LiYBaS3 (space group P21/m) by AM05 → calculated band gap 1.7 eV
Ni6CoZr (space group P4/mmm) by EAM (force field) → lowest optical phonon at the zone centre (negative if imaginary) 108.8 cm⁻¹
K2NiF4-type SnBa2O4, ε_[110] = +1%, uniaxial by r²SCAN (remark: doubtful) → hole mass (harmonic mean over directions) 1.888 m_e
Al6Ga2Co (space group P-62m) by MACE-MPA-0 (machine-learned potential) → energy of formation -0.2 eV/atom
ordered ReSe1.25Te0.75 (space group P3m1) by MACE-MPA-0 (machine-learned potential) (remark: doubtful: it includes the strain energy of another functional's geometry) → energy of formation 0.0 eV/atom
ZrAg2Cl6 (space group R-3) by PET-MAD-S 1.6+D3(BJ) (machine-learned potential) (remark: without LO-TO splitting) → top optical phonon 320 cm-1
Al4Mn3PdY2 (space group P-4m2) by PBEsol → elastic constant C13 78.10 GPa, elastic constant C33 127.9 GPa, elastic constant C44 47.46 GPa, largest spin moment on one atom 3.131 μB, Poisson's ratio (Hill average) 0.338, longitudinal speed of sound in a polycrystal 4.931 km/s
InTe2 (space group P-3m1), (10-10) biaxial strain, ε = -0.5% by r²SCAN → lattice constant c 5.595 Å, density 6.717 g/cm³, mean distance to the nearest neighbour 2.993 Å, shortest distance from Te to its first shell of neighbours 2.993 Å, longest distance from Te to its first shell of neighbours 3.425 Å, strain normal to the (10-10) plane 0.459 %
CH8N4O4S (space group P-1) by rVV10 → energy of formation -0.6 eV/atom
CsPdO6I (space group P312) by PBEsol → mean electron mass 1.75 m_e
PbSrSTe (space group R3m) by LDA → elastic constant C13 39.15 GPa, elastic constant C33 72.53 GPa, elastic constant C44 42.41 GPa, Poisson's ratio (Hill average) 0.270, longitudinal speed of sound in a polycrystal 3.712 km/s, transverse speed of sound in a polycrystal 2.084 km/s
RuZr6O (space group P-1) by HSE06 → calculated band gap 0.0 eV